Cs<sub>2</sub>ZrB<sub>6</sub>O<sub>12</sub> (space group R-3), (0001)-oriented surface / r²SCAN+rVV10 / surface energy σ 0.26 J/m²
r-boron nitride, (0001)-oriented surface / r²SCAN+D4 / surface energy σ 0.17 J/m²
IrB<sub>3</sub>S<sub>3</sub> (space group Cm), (010)-oriented surface / DFT (r2SCAN) / surface energy σ 1.25 J/m²
RbSrPd4 (space group F-43m), (111) surface, another cut / DFT (LDA) / surface energy σ 1.02 J/m²
AuCd-type MoPt, (011)-oriented surface / r²SCAN+rVV10 / surface energy σ 3.01 J/m²
Y2HgS4 (space group Fd-3m), (311) surface / r²SCAN+rVV10 / surface energy σ 0.77 J/m²
AcPdAlSi<sub>2</sub> (space group I4mm), (110)-oriented surface / DFT (r2SCAN) / surface energy σ 1.05 J/m²
KIr<sub>2</sub>B<sub>2</sub>H (space group I4mm), (001)-oriented surface, another termination / DFT (r2SCAN) / surface energy σ 0.72 J/m²
marcasite-type ruthenium diantimonide, (001)-oriented surface / DFT (PBE) / surface energy σ 1.15 J/m²
CoSn-type PtTl, (0001)-oriented surface / DFT (r2SCAN) / surface energy σ 0.57 J/m²
Ca<sub>2</sub>Ir<sub>2</sub>Si (space group C2/c), (11-1)-oriented surface / DFT (r2SCAN) / surface energy σ 1.08 J/m²
SrLa2Cu6 (space group P6/mmm), (0001) surface / DFT (r2SCAN) / surface energy σ 0.87 J/m²